{"compound": "Si on W's site in amorphous W2N", "system": "mean over sites", "method": "RPBE on r2SCAN geometries", "remark": "not checked against measurements; a learned potential made the glass; some hops end in hardly any well; some hops differ from the host atom's; sites were chosen for an easy hop of the host's atom", "ΔQ relative to W self-diffusion (ΔEm − Eb, vacancy mechanism, Eb > 0 for attraction) [eV]": -0.39}
{"compound": "amorphous Si3N4, surface groups: 4.3 NH2/nm² + 4.3 NH/nm²", "system": "reaction N-H* + SiMe3Cl → N-SiMe3* + HCl (SiMe3Cl = chlorotrimethylsilane), 1.16 nm² cell, gas at 10 Pa", "method": "transition-state theory on optB88-vdW//r2SCAN+rVV10", "remark": "not checked against measurements; its edge-sharing tetrahedra may be unusually reactive; one patch of a glass that a learned potential made; the adsorbed by-product has given its proton to another atom; the slab has a lower form", "−kB d ln k_des/d(1/T) of the gaseous product at 250 °C [eV]": 0.60, "log10 of the desorption rate constant of the gaseous product in s⁻¹ at 250 °C": 10.3}
{"compound": "bare Rh(111) surface", "system": "reaction SiH3* → SiH2* + H* (further dissociation; following SiH4 → SiH3* + H*; the grafted Si is bonded to three Rh of the surface), 0.99 nm² cell", "method": "RPBE//r2SCAN+rVV10", "remark": "not checked against measurements; a ligand had already left the adsorbed group, unlike in the equation; its electronic state is in doubt; r2SCAN+rVV10's magnetism here may be an artefact; the starting fragment isn't quite the equation's", "energy of reaction [eV]": 0.26, "reaction energy for forming the product at the most favourable site found [eV]": 0.14}
{"compound": "bare Cu(111) surface", "system": "trihydrido(trimethylamine)aluminium adsorbed, 0.88 nm² cell", "method": "transition-state theory on r2SCAN+rVV10", "Arrhenius desorption activation energy of the intact molecule at 250 °C [eV]": 1.85, "log10 of the attempt frequency for molecular desorption in s⁻¹ at 250 °C": 17.0, "lg(k_des/s⁻¹), molecular desorption, T = 150 °C": -5.1, "lg(k_des/s⁻¹), molecular desorption, T = 250 °C": -0.8, "lg(k_des/s⁻¹), molecular desorption, T = 350 °C": 2.0, "lg(k_des/s⁻¹), molecular desorption, T = 450 °C": 4.1}
{"compound": "rearranged configuration of the OH-covered amorphous SiO2 surface after exchange of 1.4 OH groups per nm² for Cl", "system": "1.45 nm² cell", "method": "HSE06//r2SCAN+rVV10", "remark": "one patch of a glass that a learned potential made", "vacuum-level shift ΔE_vac from the unmodified surface, with the slab-interior potential as reference [eV]": 0.27}
{"compound": "amorphous InGaZnO4 (cooled at 3 K/ps)", "system": "Ga atom (bonded to 4 O; to 5 O without the defect; 3.41 Å from the defect) at interstitial H (charge -1; as H on metal; nearest metals Zn at 1.6 Å, In at 1.8 Å, In at 3.4 Å, In at 3.4 Å and Zn at 3.4 Å)", "method": "HSE06 on r2SCAN geometries", "remark": "such values missed their lab check; a learned potential made the glass; usually not the lowest form at this charge; includes a lasting rearrangement of the glass", "C_Q (e²qQ/h) of ⁷¹Ga [MHz]": 19.8}
{"compound": "polar Pca2₁ ZrO2 containing Yb on 12.5% of cation sites together with compensating O-site vacancies on 3.12% of O sites", "system": "stress-free, one quasi-random Zr28Yb4O62 cell, single domain, axis 1 the long one and 3 along the polarization as counted from fluorite", "method": "r2SCAN+rVV10", "remark": "not checked against measurements; functionals disagree widely", "thin-film piezoelectric coefficient d33,f along c, substrate-clamped [pm/V]": -2.79}
{"compound": "fluorinated m-HfO2(-111) (18.3 F/nm²) with adsorbed Si2H6", "system": "coverage 0.76 per nm², intact", "method": "r2SCAN+rVV10", "remark": "not checked against measurements; the surface is metastable, as it has a lower form", "E_slab+ads − E_slab − E_ads,free [eV]": -0.43}